MgMo2O7 [P21/c], at 300 K | r2SCAN | median speed (heat carriers along the best direction): 1.5 km/s | median lifetime (heat carriers along the best direction): 2.0 ps
hexagonal BaPdO3 [No. 185], at 300 K | r2SCAN | median speed (heat carriers along the worst direction): 1.7 km/s
cubic Zn4P6ON12 [No. 217], at 600 K | r2SCAN | median speed (heat carriers): 4.2 km/s
orthorhombic nickel hydrogencyanamide (NiC2N4H2) [No. 58], at 300 K | r2SCAN | median speed (heat carriers along the worst direction): 2.9 km/s | median lifetime (heat carriers along the worst direction): 8.8 ps
Ag2MnTeO6 [R3], at 300 K | r²SCAN+U | median speed (heat carriers along the best direction): 1.8 km/s
hexagonal BiTa7O19 [No. 188], at 300 K | r2SCAN | median speed (heat carriers along the worst direction): 1.4 km/s
kieserite-type MgSeO4·H2O, at 300 K | r2SCAN | median speed (heat carriers along the best direction): 2.1 km/s | median lifetime (heat carriers along the best direction): 6.8 ps
triclinic Na2Ni(SeO4)2·2H2O [No. 2], at 300 K | r²SCAN+U | median speed (heat carriers along the best direction): 2.2 km/s | median lifetime (heat carriers along the best direction): 4.1 ps